DFT results

- reaction Co(EtCp)2* → Co(EtCp)* + (EtCp)* on Si-terminated CoSi2(111) precovered with 6.1 Co per nm², slab area 1.49 × 10⁻¹⁴ cm² per cell: harmonic transition-state theory on optB88-vdW//rev-vdW-DF2 (remark: the same calculation in rev-vdW-DF2 missed its lab check on clean surfaces' barriers; the path may rise further; only an estimate, as no saddle converged; may be too fast, as any rise to the separated fragments isn't counted) log10 of the forward rate constant in s⁻¹ at 200 °C -0.3, log10 of the forward rate constant in s⁻¹ at 300 °C 2.0, log10 of the forward rate constant in s⁻¹ at 400 °C 3.6, log10 of the reaction probability per gas-surface collision at 300 °C -0.1
- the reaction Cu(dmap)2* → Cu(dmap)* + dmap* on Al-terminated θ-CuAl2(001) precovered with 21.9 Cu per nm², 1.83 nm² cell, dmap: 1-dimethylamino-2-propoxide: harmonic transition-state theory on rev-vdW-DF2 (remark: this method missed its lab check on clean surfaces' barriers; the surface itself rearranges; a bond is so stretched that an adsorbate may be little more than its pieces; the layer has a lower arrangement that the search missed; the saddle has no imaginary mode on a rigid slab; the layer rearranges into a lower form than its reference; the layer is metastable; may be too fast, as any rise to the separated fragments isn't counted) log10 of the forward rate constant in s⁻¹ at 200 °C 9.2, log10 of the forward rate constant in s⁻¹ at 300 °C 9.7, log10 of the forward rate constant in s⁻¹ at 400 °C 10.1
- CH2CHCHCH2* → CH2CHCHCH* + H* on the Al-terminated Ni2Al3(10-11) surface: harmonic transition-state theory on optB88-vdW//rev-vdW-DF2 (remark: the same calculation in rev-vdW-DF2 missed its lab check on barriers) log10 of the forward rate constant in s⁻¹ at 200 °C -4.0, log10 of the forward rate constant in s⁻¹ at 300 °C -1.0, log10 of the forward rate constant in s⁻¹ at 400 °C 1.2, log10 of the reverse rate constant in s⁻¹ at 300 °C, per site at unit coverages 1.4, log10 of the reaction probability per gas-surface collision at 300 °C 0.0
- IrCl3(a) → IrCl2(a) + Cl(a) on the Ir(111) surface with a preadsorbed oxygen density of 9.7 atoms/nm², slab area 1.03 × 10⁻¹⁴ cm² per cell: harmonic transition-state theory on r2SCAN+rVV10//rev-vdW-DF2 (remark: the same calculation in rev-vdW-DF2 missed its lab check on clean surfaces' barriers; the layer rearranges into a higher form than its reference, and a lower one may exist; the search may have missed a lower arrangement of the layer; may be too fast, as any rise to the separated fragments isn't counted) log10 of the forward rate constant in s⁻¹ at 200 °C 8.1, log10 of the forward rate constant in s⁻¹ at 300 °C 9.0, log10 of the forward rate constant in s⁻¹ at 400 °C 9.7, log10 of the reactive sticking probability at 300 °C, assuming no blocking by the layer 0.0